Computed values

Si-terminated NbSi2(10-12) with subsurface interstitial B (1.0 × 10¹⁴ B atoms/cm², most stable position down to a depth of 2.15 Å) was studied in rev-vdW-DF2, where its h_B above the clean-surface top atomic plane equals -1.00 Å, its distance from the boron atom to its nearest silicon neighbor equals 2.01 Å and its net Bader charge of B equals -1.55 e.
the transition state of boron in-diffusion at the Co–Si-terminated CoSi2(110) surface (1.2 B/nm², most stable subsurface site at depth ≤ 2.15 Å ↔ most stable site at depth 2.15–4.3 Å) was studied in rev-vdW-DF2 (remark: the saddle leads to a state with a displaced host atom), where its h_B above the clean-surface top atomic plane equals -2.07 Å, its distance from the boron atom to its nearest silicon neighbor equals 1.95 Å, its distance from the boron atom to its nearest cobalt neighbor equals 1.97 Å and its net Bader charge of B equals -0.69 e.